Calculated properties

Zr₄P₃Te₂ (space group R3m, rhombohedral)
functional: r2SCAN+rVV10
plasma frequency maximized over polarization directions: 3.36 eV
plasma frequency anisotropy (ωp,max − ωp,min): 1.87 eV

IrPtBe3 (space group I4mm)
functional: r2SCAN+rVV10
plasma frequency maximized over polarization directions: 6.08 eV
plasma frequency anisotropy (ωp,max − ωp,min): 2.34 eV

Y₂Ni₂I (space group P6₃/mmc, hexagonal)
functional: r2SCAN+rVV10
plasma frequency maximized over polarization directions: 2.47 eV
ωp,mid/ωp,min: 2.4

BaRhH (space group P4/mmm, tetragonal)
functional: r2SCAN+rVV10
plasma frequency maximized over polarization directions: 1.35 eV
plasma frequency anisotropy (ωp,max − ωp,min): 0.61 eV

Pt₂Ag₃ (space group P6₃/mmc, hexagonal)
functional: r2SCAN+rVV10
plasma frequency maximized over polarization directions: 7.05 eV
plasma frequency anisotropy (ωp,max − ωp,min): 1.15 eV

ReAl6 (space group Cmcm)
functional: r2SCAN+rVV10
plasma frequency maximized over polarization directions: 3.59 eV
plasma frequency anisotropy (ωp,max − ωp,min): 1.13 eV

CsInSb (space group P4/nmm)
functional: r2SCAN+rVV10
plasma frequency maximized over polarization directions: 4.63 eV
plasma frequency anisotropy (ωp,max − ωp,min): 4.02 eV

LuRhIr2B2 (space group Cmmm)
functional: r2SCAN+rVV10
plasma frequency maximized over polarization directions: 6.42 eV
plasma frequency anisotropy (ωp,max − ωp,min): 3.45 eV

La₄Ge₄Br (space group I-4m2, tetragonal)
functional: r2SCAN+rVV10
plasma frequency maximized over polarization directions: 2.38 eV
ωp,mid/ωp,min: 3.5

Nb₉Pd (space group Cmmm, orthorhombic)
functional: r2SCAN+rVV10
plasma frequency maximized over polarization directions: 7.83 eV
plasma frequency anisotropy (ωp,max − ωp,min): 3.56 eV

BaGa₂H₂ (space group P-3m1, trigonal)
functional: r2SCAN+rVV10
plasma frequency maximized over polarization directions: 1.39 eV
ωp,mid/ωp,min: 1.3

KBa2Pt3Sb3 (space group P63/mcm)
functional: r2SCAN+rVV10
plasma frequency maximized over polarization directions: 4.09 eV
plasma frequency anisotropy (ωp,max − ωp,min): 3.07 eV

K₂LaAu₂Se₂ (space group R-3m, rhombohedral)
functional: DFT-r2SCAN
plasma frequency maximized over polarization directions: 3.25 eV
Fermi speed: 11.28 10⁵ m/s

ThC₂ (space group C2, monoclinic)
functional: r2SCAN+rVV10
plasma frequency maximized over polarization directions: 5.77 eV
plasma frequency anisotropy (ωp,max − ωp,min): 3.93 eV

ScNb₃C₄ (space group P4/mmm, tetragonal)
functional: r2SCAN+rVV10
plasma frequency maximized over polarization directions: 5.51 eV
plasma frequency anisotropy (ωp,max − ωp,min): 1.67 eV

Hf₆CoTe₂ (space group P-62m, hexagonal)
functional: r2SCAN+rVV10
plasma frequency maximized over polarization directions: 5.57 eV
plasma frequency anisotropy (ωp,max − ωp,min): 4.24 eV

YRh₃Ga₂ (space group Imma, orthorhombic)
functional: r2SCAN+rVV10
plasma frequency maximized over polarization directions: 6.98 eV
plasma frequency anisotropy (ωp,max − ωp,min): 4.37 eV

PrPd2In7 (space group I4/mmm)
functional: r2SCAN+rVV10
plasma frequency maximized over polarization directions: 5.72 eV
plasma frequency anisotropy (ωp,max − ωp,min): 1.66 eV

Hf2CSb2 (space group P-3m1)
functional: r2SCAN+rVV10
plasma frequency maximized over polarization directions: 6.62 eV
in-plane averaged ωp: 6.62 eV

Nb₈Pd (space group Fmmm, orthorhombic)
functional: r2SCAN+rVV10
plasma frequency maximized over polarization directions: 7.76 eV
plasma frequency anisotropy (ωp,max − ωp,min): 3.77 eV

KZnSn (space group P6₃/mmc, hexagonal)
functional: r2SCAN+rVV10
plasma frequency maximized over polarization directions: 4.68 eV
plasma frequency anisotropy (ωp,max − ωp,min): 2.79 eV

SrPtGa4Si2 (space group R-3m)
functional: r2SCAN+rVV10
plasma frequency maximized over polarization directions: 4.18 eV
plasma frequency anisotropy (ωp,max − ωp,min): 0.76 eV

PdPt₂In₃ (space group Cmmm, orthorhombic)
functional: r2SCAN+rVV10
plasma frequency maximized over polarization directions: 8.91 eV
plasma frequency anisotropy (ωp,max − ωp,min): 5.78 eV

Mg₂Rh (space group I4/mmm, tetragonal)
functional: r2SCAN+rVV10
plasma frequency maximized over polarization directions: 6.47 eV
plasma frequency anisotropy (ωp,max − ωp,min): 1.39 eV